With r2SCAN meta-GGA, we obtain for an O atom (bonded to 2 In and 1 Ga; 3.04 Å from the defect) at interstitial H (charge +1; as a hydroxyl; nearest metals Ga at 2.4 Å, Zn at 2.6 Å, Ga at 2.6 Å, In at 2.7 Å and In at 2.7 Å) in a-InGaZnO4 (cooling rate 270 K/ps) (remark: such values missed their lab check; a learned potential made the glass) a ¹⁷O C_Q of 5.12 MHz and a η (EFG) of 0.59.